Calculated properties

Formula; Symmetry; Case; Method; Remark; Compression modulus [GPa]
Al4Te2SeS; R3m; -; HSE06+D3(BJ); -; 35
Sc₂SbTe; Pmmn; -; PET-OMAD-S (machine-learned potential); -; 69
beryllium zinc selenide (BeZn₄Se₅); I4̄; -; PET-OMAD-S (machine-learned potential); -; 65
Ni2CoCuSn4; P-3m1; -; MACE-MPA-0 (machine-learned potential); -; 101
TiNi7; P-6m2; on the lattice of VNi7; r2SCAN; doubtful; 244
Mn-Pd-In compound MnPd₆In; P4/mmm; -; SevenNet-0 (machine-learned potential); -; 143
U-Co-Ga compound UCoGa; P6̄2m; -; PBEsol; -; 152
lead zirconium sulfide (PbZrS₃); Pm3̄m; -; MACE-MPA-0 (machine-learned potential); -; 66
niobium vanadium antimonide (NbV₂Sb); Ama2; -; PBEsol; -; 186
Mg₂In₂Se₃Te₂; P3̄m1; -; PET-OMat-S+D3(BJ) (machine-learned potential); -; 36
lanthanum indium oxide (La₄In₂O); I4/mmm; -; MACE-MPA-0 (machine-learned potential); -; 52
Cr₂Br₇Cl; Cm; -; rVV10; -; 17
MgHg₃Se₃Te; Amm2; -; PET-OMat-S (machine-learned potential); -; 39
V-Cr-Ru compound V₂CrRu₉; P4/mmm; -; PBEsol; -; 312
Ge₇Si; P4̄3m; -; GFN1-xTB (tight binding); -; 70
Mg-La-Li-Al compound MgLa₂Li₃Al₄; P4̄m2; with the lattice vectors of MgLa₂Zn₃Al₄; PET-OMAD-S (machine-learned potential); -; 54
C₆H₁₈B₃Cl₆N₃Ge₃; R3c; -; r²SCAN+D3(BJ); -; 11
Mg2BiSbO6; R-3; -; MACE-MPA-0 (machine-learned potential); -; 139
Rh-Ni-Cu-Al compound Rh₃Ni₃Cu₂Al₈; P4/mmm; -; PET-OMat-S (machine-learned potential); -; 157
Pt-Pd-Ga compound Pt₄Pd₄Ga; I4/mmm; with the lattice vectors of Pt₄Ni₄Ga; r2SCAN; -; 419
Rb-Ba-Hg-Bi compound RbBaHgBi; F4̄3m; -; PET-MAD-S 1.6 (machine-learned potential); -; 22
strontium copper gold antimonide (Sr₄CuAuSb₂); P4/mmm; -; MACE-MPA-0 (machine-learned potential); -; 31
Mg₄La₄Li₃CdIn₄; P4̄3m; -; PET-OMat-S (machine-learned potential); -; 42
Au2AlGaO4; R-3m; on the lattice of Ag2AlGaO4; MACE-MPA-0+D3(BJ) (machine-learned potential); -; 162
tantalum iridium antimonide (Ta₄Ir₅Sb₅); I4̄; -; MACE-MPA-0+D3(BJ) (machine-learned potential); -; 179
Al₆TeSe₂S₃; P3m1; -; MACE-MPA-0+D3(BJ) (machine-learned potential); -; 33
NiPtAg12; P-1; -; PET-OMat-S (machine-learned potential); -; 100
Zn₃SeTe₂; Cc; -; PET-MAD-S 1.6 (machine-learned potential); -; 50
CoPtNi3Al3; P4mm; -; r2SCAN; -; 199
Sc-Cu-Al compound Sc₅Cu₄Al; P4/mmm; -; r2SCAN; -; 92
Mg3La2O6; R3m; -; PBEsol; doubtful: the cell is unstable against strain in DFT; 104
molybdenum monocarbide; P6₃/mmc; -; r2SCAN; -; 354